Calculated properties

Task: estimate the SevenNet-l3i5 (machine-learned potential) result for Y3Sc2Ga2N7 [I4/mmm].
Answer: lowest optical phonon at the zone centre (negative if imaginary) -232.1 cm⁻¹

Task: estimate the HSE result for InGaAl2N4 [R3m].
Answer: calculated smallest direct gap 2.194 eV

Q: What does r2SCAN+D3(BJ) give for BF2 [P21/c] (at 1 GPa) (remark: without LO-TO splitting)?
A: The highest zone-center phonon frequency is 1422 cm⁻¹.

Q: What does r²SCAN give for Fe5W3 [R32]?
A: The volume is 13 Å³ per atom.

Q: What does r²SCAN give for Al3InPAsSb2 [Cm]?
A: The hole mass (harmonic mean over directions) is 0.202 m_e, the highest zone-centre vibration of the computed cell is 357.9 cm⁻¹ and the energy of mixing from In4PAsSb2 and Al4PAsSb2 in the Cm structure is 30.15 meV/atom.

Task: estimate the HSEsol result for Mg2ScTaO6 [R3] (-0.75% equibiaxial strain in (0001)).
Answer: calculated smallest direct gap 6.140 eV

Q: What does HSE give for β-V2H [C2/m]?
A: The formation energy is -0.2 eV per atom.

Q: What does HSE give for Mo4W5 [P-3m1]?
A: The density of states within about 0.2 eV of the Fermi level is 0.373 states/eV per atom.

Q: What does rev-vdW-DF2 give for BaAl2Se2Te2 [Cccm]?
A: The calculated band gap is 2.0 eV.

Q: What does LAK give for Pt2AgGa [P4/mmm]?
A: The density of states within about 0.2 eV of the Fermi level is 0.216 states/eV per atom and the mean Fermi velocity is 11.13 10⁵ m/s.

Task: estimate the rVV10 result for ε-InSe [P-6m2].
Answer: lowest optical phonon at the zone centre (negative if imaginary) 19.02 cm⁻¹

Q: What does GGA-PBEsol give for Y4InGa3Se2 [Pm]?
A: The formation energy is -1.1 eV per atom.